- ferroelectric orthorhombic hafnium dioxide, nearest-neighbor Ti_Hf–F_O pair, charge 0, spin 1/2, on the O site with 3 Hf at a mean 2.10 Å, about C1 symmetry, nucleus: Hf with 7 O at 2.04 to 2.24 Å, 3.9 Å from the atom with the most spin: hybrid DFT (HSE06) (remark: hardly checked against measurements for such a metal; the electron may be partly the host's own; the isotropic part lacks core polarization) principal ¹⁷⁷Hf hyperfine value (smallest in size) 3.17 MHz, principal ¹⁷⁷Hf hyperfine value (middle in size) 3.24 MHz, principal ¹⁷⁷Hf hyperfine value (largest in size) 4.03 MHz